PBEsol on r2SCAN+rVV10 geometries run on a free-standing (001) film of 6 cation layers cut from polar orthorhombic (Pca21) Hf0.5Zr0.5O2, polar axis c, Hf and Zr in alternate planes, with 1 HCl taken up on each face per 26 Å² cell, faces named by its polarization as cut (remark: not checked against measurements; the film left that phase as it relaxed, and what it became depends on the search; sensitive to the arrangement of H) finished: E_vac(P+ face) − E_vac(P− face) = 0.40 eV
optB88-vdW//rev-vdW-DF2 run on reaction Ir(MeCp)(cod)* → Ir(MeCp)* + cod* on Ir(211) precovered with 7.7 CO per nm², 1.82 nm² cell, cod: 1,5-cyclooctadiene (remark: the same calculation in rev-vdW-DF2 missed its lab check on clean surfaces' barriers; a lower path may have been missed; DFT didn't follow the whole path) finished: ETS − EIS, with the adsorbed reactant as initial state = 1.56 eV, transition-state energy relative to the gas-phase reactant = 0.16 eV
B3LYP-D4/C-PCM run on intermediate 2 of the Si(OSiH3)(OH)F-OSiH3 + H2F3⁻ reaction in water (Si–O scission, cluster model of SiO2), 3 further explicit waters, etchant at 1 mol/L, associative path; at this point: adduct finished: distance between the central Si and the leaving O = 1.921 Å
HSE06 run on wurtzite AlN in P6_3mc, hexagonal, vacancy-Be pair (V(Al)–Be(Al)), in its lowest form at each charge (remark: the spin is unsure; not checked against measurements) finished: lowest principal value of the force dipole tensor at defect charge q = 0 (positive when it dilates the crystal) = 1.4 eV, P2 (q = 0), elastic dipole tensor eigenvalue with P1 ≤ P2 ≤ P3 (positive for expansion) = 1.5 eV, P1 in the 0 charge state (elastic dipole principal values ordered P1 ≥ P2 ≥ P3, positive for dilatation of the crystal) = 4.6 eV
r2SCAN+rVV10 run on clean monoclinic HfO2(-111) surface, band of the rock of CH3 bonded to Si (the highest in wavenumber of 3 such; 3 modes per cell) at the reacting site after the step SiMe3Cl → SiMe3* + Cl*, 1.3 nm² cell (remark: the product may have lower forms) finished: relative contribution of the named vibration to the band = 66 %
r2SCAN run on Pd2Si in P-62m, Cl migration by the interstitial mechanism, on the way Cl takes a site of Pd and pushes that atom out, at the highest saddle for diffusion in three dimensions, Cl next to 1 Si and 4 Pd, host Si/Pd displaced off the lattice sites finished: lower vibrational energy ħω of Cl perpendicular to the migration path (host atoms fixed) = 24 meV, higher Cl vibrational frequency ħω normal to the jump path in a rigid host lattice = 34 meV
r2SCAN+rVV10 run on OH-terminated amorphous SiO2 (4.1 OH nm⁻²), band of the bend of OH bonded to Si (the lower in wavenumber of 2 such; 2 modes per cell) at the reacting site after the step O-H* + SiMe3(NEt2) → O-SiMe2(NEt2)* + CH4, 1.5 nm² cell (remark: such values missed their lab check in r2SCAN+rVV10; one small patch, and a learned potential made the glass; the product may have lower forms) finished: intensity-weighted mean harmonic frequency = 1077 cm⁻¹
RPBE//rev-vdW-DF2 run on reaction Rh(acac)(cod)* → Rh(acac)* + cod* on Rh(111) precovered with 5.7 CO per nm², 1.57 nm² cell, acac: acetylacetonate, cod: 1,5-cyclooctadiene (remark: only an estimate, as no saddle converged; the reactant is unbound in this method, so this means little) finished: ETS − EIS, with the adsorbed reactant as initial state = 2.62 eV